We ran HSE06 hybrid DFT on substitutional nitrogen on the oxygen site next to substitutional chlorine on the oxygen site (N$_{\mathrm{O}}$–Cl$_{\mathrm{O}}$) in alpha-aluminium oxide (space group R$\bar{3}$c) (lowest-energy configuration for each charge state) (remark: the supercell may bias an open shell's anisotropy; not checked against measurements) and found that its transition level above the valence band top at a hydrostatic volume change of -1.5% (+2/+1) is 1.112 eV, its transition level above the valence band top at a hydrostatic volume change of +1.5% (+2/+1) is 1.152 eV, its transition level above the valence band top at -2% biaxial strain in the (001) plane (+2/+1) is 0.958 eV, its transition level above the valence band top at +2% biaxial strain in the (001) plane (+2/+1) is 1.098 eV, its transition level above the valence band top at -1% strain under uniaxial stress along [100] in the most favourable orientation (+2/+1) is 1.117 eV and its transition level above the valence band top at +1% strain under uniaxial stress along [100] in the most favourable orientation (+2/+1) is 1.143 eV.
When a substitutional boron impurity next to a substitutional gold impurity (B$_{\mathrm{Si}}$–Au$_{\mathrm{Si}}$) in diamond cubic elemental silicon (lowest-energy configuration for each charge state) is calculated with HSE06 hybrid DFT (remark: the spin is unsure; the pair may not be bound), the transition level above the valence band top at a hydrostatic volume change of -1.5% (0/-1) is 0.641 eV, the transition level above the valence band top at a hydrostatic volume change of +1.5% (0/-1) is 0.601 eV, the transition level above the valence band top at +2% biaxial strain in the (001) plane in the most favourable orientation (0/-1) is 0.578 eV, the transition level above the valence band top at -1% strain under uniaxial stress along [110] in the most favourable orientation (0/-1) is 0.632 eV and the transition level above the valence band top at +1% strain under uniaxial stress along [110] in the most favourable orientation (0/-1) is 0.635 eV.